{"compound": "Mg2NbN3", "space_group": "P42/mnm", "method": "r²SCAN", "B_0 [GPa]": 109}
{"compound": "Lu₂Ta₃ReRu₈OsSn₅", "space_group": "Pmm2", "system": "(100)-oriented surface", "method": "r²SCAN", "surface energy γ [J/m2]": 1.79}
{"compound": "Y₅N₄", "space_group": "P3̄m1", "method": "r²SCAN", "formation enthalpy [eV atom⁻¹]": -1.73}
{"compound": "La2YRhO6", "space_group": "P21/c", "method": "r²SCAN+rVV10", "net magnetization [Bohr magnetons per atom]": 0.00}
{"compound": "VAsO4", "space_group": "Pnma", "method": "r²SCAN+U", "B_0 [GPa]": 98}
{"compound": "Ni₂Pd₅Te", "space_group": "C2/m", "system": "u: 7.1, double counting: fixed, bands: pbesol, kelvin: 600", "method": "PBEsol+DMFT at 600 K with U = 7.1 eV and a fixed double counting, paramagnetic", "paramagnetic DMFT band gap [eV]": 0.0, "mass renormalisation factor within DMFT": 2.18, "Sommerfeld parameter γ per f.u. in dynamical mean-field theory (DMFT) [mJ/(mol K²)]": 74.0, "largest long-time local moment (z component, paramagnetic DMFT) [μB]": 0.60, "largest single-axis instantaneous local moment from dynamical mean-field theory [μB]": 1.08}
{"compound": "FeAgAl₂", "space_group": "C2/m", "method": "r²SCAN", "calculated band gap [eV]": 0.00}
{"compound": "L12 TiCo₃", "system": "double counting: fixed, bands: r2scan, kelvin: 600", "method": "r²SCAN+DMFT at 600 K with a fixed double counting", "relative DMFT spectral weight of the magnetic ions at the poorer gap edge (taken as 0 for no gap or a gap set by a wide band) [%]": 0.00}